DFT results

With PBEsol, we obtain for AgZnBi intermetallic (C2/m, No. 12) (biaxial ε_∥ = +2.4%, (010) plane) a density of states within about 0.2 eV of the Fermi level of 0.226 states/eV per atom, an energy relative to the unstrained cell of 6.203 meV/atom and a mean in-plane stress, positive in tension of 1.841 GPa.

Calculations on Nb2SiC (P63/mmc) (-1% biaxial strain in the (0001) plane) with r2SCAN yield a density of states within about 0.2 eV of the Fermi level of 0.330 states/eV per atom, an energy relative to the unstrained cell of 2.498 meV/atom and a mean in-plane stress, positive in tension of -2.948 GPa.

With LDA, we obtain for the yttrium platinum phosphide Y₂Pt₅P₂ (P4/mmm, No. 123) (remark: doubtful) a density of states within about 0.2 eV of the Fermi level of 0.339 states/eV per atom.

Calculations on CmPt2 (Fd-3m) (-0.5% uniaxial strain along [111]) with rVV10 yield a density of states within about 0.2 eV of the Fermi level of 0.482 states/eV per atom, a spin polarisation near the Fermi level of -1.21 % and a largest spin moment on one atom of 6.707 μB.

Calculations on NdHgPO (R-3m) with PBEsol yield a density of states within about 0.2 eV of the Fermi level of 1.177 states/eV per atom, a spin polarisation near the Fermi level of 97.84 % and a largest spin moment on one atom of 2.876 μB.

With SOGGA, we obtain for the hafnium gallium nitride Hf₃GaN₂ (Immm, No. 71) a density of states within about 0.2 eV of the Fermi level of 0.276 states/eV per atom.

With mBEEF, we obtain for RbPrSe2 (R-3m) (at 2 GPa) (remark: doubtful) a density of states within about 0.2 eV of the Fermi level of 0.767 states/eV per atom.

With PBEsol, we obtain for Y4CoNi3Sn2 (Cm) (-1% biaxial strain in the (010) plane) a density of states within about 0.2 eV of the Fermi level of 0.671 states/eV per atom, an energy relative to the unstrained cell of 1.762 meV/atom and a mean in-plane stress, positive in tension of -1.437 GPa.

With PBEsol, we obtain for the calcium technetium fluoride CaTcF₆ (R3̄, No. 148) (biaxial ε_∥ = -3%, (0001) plane) (remark: doubtful: the average over energy may be far from the value at the Fermi level itself, and can even change the other way) a density of states within about 0.2 eV of the Fermi level of 1.861 states/eV per atom.

Calculations on the barium indium germanide Ba₃In₂Ge₄ (C2/m, No. 12) with r2SCAN yield a density of states within about 0.2 eV of the Fermi level of 0.092 states/eV per atom.

Calculations on FeRhAu (P4/nmm) with LDA yield a density of states within about 0.2 eV of the Fermi level of 1.057 states/eV per atom, a spin polarisation near the Fermi level of -8.94 %, a largest spin moment on one atom of 2.566 μB, a magnetocrystalline anisotropy (positive for an easy axis) of 0.146 meV/atom, a magnetocrystalline anisotropy per volume (positive for an easy axis) of 1.665 MJ/m³ and an orbital moment of the most magnetic element of 0.075 μB.

With AM05, we obtain for Mo4CrAlN2 (P-6m2) a density of states within about 0.2 eV of the Fermi level of 0.952 states/eV per atom.

With r2SCAN, we obtain for AlGaNi₂CoFeNb₂ (Pmm2, No. 25) a density of states within about 0.2 eV of the Fermi level of 0.475 states/eV per atom, a spin polarisation near the Fermi level of -44.01 % and a largest spin moment on one atom of 1.679 μB.

Calculations on TiNb₂Ru₄Al intermetallic (R3̄m, No. 166) ((0001) plane strained biaxially by +2%, remaining dimensions unchanged) with PBEsol yield a density of states within about 0.2 eV of the Fermi level of 0.506 states/eV per atom, an energy relative to the unstrained cell of 19.68 meV/atom and a mean in-plane stress, positive in tension of 10.15 GPa.

Calculations on URhGa₅ intermetallic (P4/mmm, No. 123) with LDA yield a density of states within about 0.2 eV of the Fermi level of 0.643 states/eV per atom.

Calculations on C11b AlCr₂ (at 4 GPa) with optB88-vdW yield a density of states within about 0.2 eV of the Fermi level of 0.845 states/eV per atom and a mean Fermi velocity of 2.781 10⁵ m/s.